| Formula | Space group | Theory | Result |
|---|---|---|---|
| CuInSn4 | C2/c | r²SCAN | electrons per atom (filled shells, Sn 5s) 1.7; band centre from the Fermi level (filled shells, Sn 5s) -6.71 eV; electrons per atom (filled shells, Sn 5p) 2.4; band centre from the Fermi level (filled shells, Sn 5p) -3.36 eV |
| Sr2La2MgMnO8 | Pmm2 | r2SCAN+U | electrons per atom (filled shells, O 2p) 5.1; band centre from the valence band top (filled shells, O 2p) -1.80 eV |
| Mg7IrPt2 | P3m1 | r²SCAN | electrons per atom (filled shells, Ir 5d) 8.9; band centre from the Fermi level (filled shells, Ir 5d) -2.21 eV; electrons per atom (filled shells, Pt 5d) 9.6; band centre from the Fermi level (filled shells, Pt 5d) -3.34 eV |
| SrRhAuGa2 | P4/nmm | r²SCAN | electrons per atom (filled shells, Ga 4p) 2.3; band centre from the Fermi level (filled shells, Ga 4p) -2.94 eV |
| CaRh2Ga | P6_3/mmc | r²SCAN | electrons per atom (filled shells, Rh 4d) 8.5; band centre from the Fermi level (filled shells, Rh 4d) -2.10 eV; electrons per atom (filled shells, Ga 4s) 1.2; band centre from the Fermi level (filled shells, Ga 4s) -6.85 eV; electrons per atom (filled shells, Ga 4p) 2.2; band centre from the Fermi level (filled shells, Ga 4p) -3.17 eV |
| NH4Cu(HSeO3)2Cl | Pnma | r2SCAN+U | electrons per atom (filled shells, Se 4p) 2.1; band centre from the valence band top (filled shells, Se 4p) -4.99 eV; electrons per atom (filled shells, Cl 3p) 5.7; band centre from the valence band top (filled shells, Cl 3p) -0.49 eV; electrons per atom (filled shells, O 2p) 4.9; band centre from the valence band top (filled shells, O 2p) -3.25 eV |
| SmPd2Ga2 | I4/mmm | r²SCAN | electrons per atom (filled shells, Sm 5d) 2.0; band centre from the Fermi level (filled shells, Sm 5d) -2.36 eV; electrons per atom (filled shells, Pd 4d) 9.2; band centre from the Fermi level (filled shells, Pd 4d) -3.46 eV; electrons per atom (filled shells, Ga 4s) 1.1; band centre from the Fermi level (filled shells, Ga 4s) -6.96 eV |
| NaAcW2O8 | I-4 | r²SCAN | electrons per atom (filled shells, O 2p) 4.8; band centre from the valence band top (filled shells, O 2p) -1.86 eV |